Crystal; Case; Method; Remark; Result
reaction Al(CH₃CH(CH₂)CH₃)2(EtCp)* → Al(CH₃CH(CH₂)CH₃)(EtCp)* + CH₃CH(CH₂)CH₃* on Al/Ru-terminated RuAl(110); -; harmonic transition-state theory on optB88-vdW//rev-vdW-DF2; "the same calculation in rev-vdW-DF2 missed its lab check on barriers; an adsorbate's ring lies on the surface, and has nearly left its metal"; "log10 of the forward rate constant in s⁻¹ at 200 °C 10.0; log10 of the forward rate constant in s⁻¹ at 300 °C 10.6; log10 of the forward rate constant in s⁻¹ at 400 °C 11.1; log10 kb (s⁻¹ per site, unit coverages) at 300 °C 8.4"
antipolar orthorhombic (Pbca) HfO2 with N on 1.56% of the anion sites and F on 1.56% of the anion sites; stress-free, Hf32O62NF cell; HSE06 on r2SCAN+rVV10 geometries; not checked against measurements; "HOMO energy relative to the polar Pca2_1 phase, anion-aligned 0.09 eV; CBM relative to the polar Pca21 phase's CBM, anion-aligned -0.19 eV"